Simulation summary

ordered W0.5Mo0.5 (R-3m), at p = 3 GPa | DFT-PBEsol | minimum optical phonon frequency ω_min at the Γ point (imaginary modes negative) 136.3 cm⁻¹
LiC (Immm), +1% (001) biaxial strain | DFT-PBE | minimum optical phonon frequency ω_min at the Γ point (imaginary modes negative) 286.6 cm⁻¹
InCo6ScN2 (P4/mmm) | PET-OMat-S (machine-learned potential) | minimum optical phonon frequency ω_min at the Γ point (imaginary modes negative) 95.19 cm⁻¹
PbGe2C3 (P3m1) | DFT-PBEsol | minimum optical phonon frequency ω_min at the Γ point (imaginary modes negative) 79.40 cm⁻¹
CaBaF2Cl2 (P4mm), uniaxial [001] strain of +1.6%, laterally clamped | DFT (LDA) | minimum optical phonon frequency ω_min at the Γ point (imaginary modes negative) 100.5 cm⁻¹ | average ε∞ 3.205 | directionally averaged long-wavelength refractive index 1.790 | optical birefringence (extraordinary minus ordinary) -0.022
stannic oxide (P3_221) | DFT-PBEsol | minimum optical phonon frequency ω_min at the Γ point (imaginary modes negative) 96.32 cm⁻¹ | average ε∞ 3.964 | directionally averaged long-wavelength refractive index 1.991; vs experiment: SnO2 (rutile, P42/mnm): electronic permittivity 4 (directional average); SnO2 (tetragonal, P42/mnm): refractive index 1.997 (293 K)
ordered WSe0.5Te1.5 (P3m1), at p = 4.5 GPa | PET-OMAD-S+D3(BJ) (machine-learned potential) | minimum optical phonon frequency ω_min at the Γ point (imaginary modes negative) 38.95 cm⁻¹
AlBP2 (P-4m2) | SevenNet-0 (machine-learned potential) | minimum optical phonon frequency ω_min at the Γ point (imaginary modes negative) 196.6 cm⁻¹
RbGeBrI2 (Cm), +1.2% [001] uniaxial strain | PET-OMat-S (machine-learned potential) | minimum optical phonon frequency ω_min at the Γ point (imaginary modes negative) 13.05 cm⁻¹
Ru2LaKO6 (Amm2), +1.5% (001) biaxial strain | DFT-PBEsol | minimum optical phonon frequency ω_min at the Γ point (imaginary modes negative) 105.5 cm⁻¹
OsCs2Cl3Br3 (Fmm2) | MACE-MPA-0 (machine-learned potential) | minimum optical phonon frequency ω_min at the Γ point (imaginary modes negative) 27.71 cm⁻¹
PtCdH6 (R-3m) | PET-MAD-S 1.6+D3(BJ) (machine-learned potential) | minimum optical phonon frequency ω_min at the Γ point (imaginary modes negative) -99.83 cm⁻¹
GaIn2Sb3 (Imm2), +3.6% [100] uniaxial strain | DFT-r2SCAN (remark: doubtful: differences from other cells or methods may come from unequal k-meshes, smearings or other settings) | minimum optical phonon frequency ω_min at the Γ point (imaginary modes negative) 44.54 cm⁻¹
Al3NPAs (P3m1) | DFT (LDA) | minimum optical phonon frequency ω_min at the Γ point (imaginary modes negative) 72.68 cm⁻¹
WSeTe, freestanding sheet, isotropic in-plane strain of +1.5% | DFT-PBE | minimum optical phonon frequency ω_min at the Γ point (imaginary modes negative) 135.1 cm⁻¹
C40 chromium disilicide, +2.4% [0001] uniaxial strain | DFT-r2SCAN | minimum optical phonon frequency ω_min at the Γ point (imaginary modes negative) 209.1 cm⁻¹
hexagonal close-packed elemental silver, -1.2% (10-10) biaxial strain | PET-OMat-S (machine-learned potential) | minimum optical phonon frequency ω_min at the Γ point (imaginary modes negative) 58.79 cm⁻¹
Sn3S2Se4 (C2/m) | PBE+D3(BJ) | minimum optical phonon frequency ω_min at the Γ point (imaginary modes negative) 54.99 cm⁻¹
SnHfSi2O8 (P3) | SevenNet-0 (machine-learned potential) | minimum optical phonon frequency ω_min at the Γ point (imaginary modes negative) -35.07 cm⁻¹
NbZrN2 (P3m1) | PET-MAD-S 1.6 (machine-learned potential) | minimum optical phonon frequency ω_min at the Γ point (imaginary modes negative) 83.86 cm⁻¹
Mo3TiN4 (P2/m) | SevenNet-l3i5 (machine-learned potential) | minimum optical phonon frequency ω_min at the Γ point (imaginary modes negative) -108.0 cm⁻¹
B4N3P (P-6m2) | DFT (LDA) | minimum optical phonon frequency ω_min at the Γ point (imaginary modes negative) -489.8 cm⁻¹
AlGa7N2As6 (R3) | PET-OMAD-S (machine-learned potential) | minimum optical phonon frequency ω_min at the Γ point (imaginary modes negative) 76.03 cm⁻¹
MgS (P63mc) | r2SCAN+D3(BJ)-ATM | minimum optical phonon frequency ω_min at the Γ point (imaginary modes negative) 64.61 cm⁻¹ | average ε∞ 3.764 | directionally averaged long-wavelength refractive index 1.940 | optical birefringence (extraordinary minus ordinary) 0.011; vs experiment: MgS (B1, Fm-3m): refractive index 2.271 (at 589 nm); MgS (rock-salt, Fm-3m): electronic permittivity 5.11
Pb2AlTaO6 (P4/mmm) | MACE-MPA-0 (machine-learned potential) | minimum optical phonon frequency ω_min at the Γ point (imaginary modes negative) -44.08 cm⁻¹
Sc2SnTe4, freestanding sheet | DFT-PBEsol | minimum optical phonon frequency ω_min at the Γ point (imaginary modes negative) 37.43 cm⁻¹
Al9NbTaTi (Fmm2) | SevenNet-0 (machine-learned potential) | minimum optical phonon frequency ω_min at the Γ point (imaginary modes negative) 52.38 cm⁻¹
magnesium orthosilicate (Fd-3m), under +5.4% shear between [001] and [110] | MACE-MPA-0 (machine-learned potential) | minimum optical phonon frequency ω_min at the Γ point (imaginary modes negative) 186.4 cm⁻¹
Fe4CoPtNi4 (Pm) | MACE-MPA-0 (machine-learned potential) | minimum optical phonon frequency ω_min at the Γ point (imaginary modes negative) 62.39 cm⁻¹
ZnPbSeTe (R3m), lattice parameters set to PbSnSeTe values | DFT-PBE | minimum optical phonon frequency ω_min at the Γ point (imaginary modes negative) 20.86 cm⁻¹
yttrium platinum antimonide (F-43m) | PW91 | minimum optical phonon frequency ω_min at the Γ point (imaginary modes negative) 121.6 cm⁻¹
HfO2 (P42/nmc), at 6 GPa | DFT (LDA) | minimum optical phonon frequency ω_min at the Γ point (imaginary modes negative) 116.1 cm⁻¹